Calculated properties

Within HSE06, a (110) film of Co2Pt2NiAl (about 8 Å thick, with Cu for the outermost Al) is found to have a net magnetic moment of 1.0 μB per atom.
Within HSE06, the (010) surface of GdSi [Pnma] (3.8 Å film) is found to have a net magnetic moment of 3.5 μB per atom.
A thin (001)-oriented layer of Al₂Ni₂Co (about 7 Å thick (on the ordered crystal's own axes), with Cu for the outermost Ni) was studied in HSE12s, where its net magnetic moment equals 0.3 μB per atom.
Within MS0, orthorhombic VBaN₃(100) surface [Cmcm] (8.5 Å film) is found to have a net magnetic moment of 0.1 μB per atom.
hexagonal Co(0001) surface [P6/mmm] (10.4 Å film) was studied in LDA, where its net magnetic moment equals 1.6 μB per atom.
monoclinic FeAuBaF₆ [C2] was studied in MVS, where its net magnetic moment equals 0.6 μB per atom.
Within HSE06+D3(BJ), a two-dimensional crystal of trigonal MnS₂O₆F₂ [P3̄] (2 layers) is found to have a net magnetic moment of 0.5 μB per atom.
A thin (110)-oriented layer of PtRhMnMg (about 9 Å thick, with Cd for the outermost Mg) was studied in MGGAC, where its net magnetic moment equals 1.2 μB per atom.
Within GAM, a thin (112̄0)-oriented layer of NiPd (about 8 Å thick) is found to have a net magnetic moment of 0.5 μB per atom.
cubic Al₂IrCr(110) surface [Fm3̄m] (4.2 Å film) was studied in LDA, where its net magnetic moment equals 1.0 μB per atom.
Within HSE06, a (100) film of Ti2In5 (about 10 Å thick, with Zn for the outermost In) is found to have a net magnetic moment of 0.4 μB per atom.
Within N12, monoclinic PtSnVS₆ [Cm] is found to have a net magnetic moment of 0.1 μB per atom.
Within HSEsol, tetragonal MnMgSi(100) surface [P4/nmm] (3.8 Å film) (remark: doubtful: the result may owe much to the strain of another method's geometry) is found to have a net magnetic moment of 1.3 μB per atom.
tetragonal Zn₂Co₅Mn(100) surface [I4/mmm] (6.0 Å film) was studied in PBEsol, where its net magnetic moment equals 1.2 μB per atom.
Within PBEsol, monoclinic Ni₂PdCoFe₂(100) surface [C2/m] (7.5 Å film) is found to have a net magnetic moment of 1.5 μB per atom.
A thin (100)-oriented layer of PdTa₈ (about 10 Å thick, with V for the outermost Ta) was studied in HSE06, where its net magnetic moment equals 0.8 μB per atom.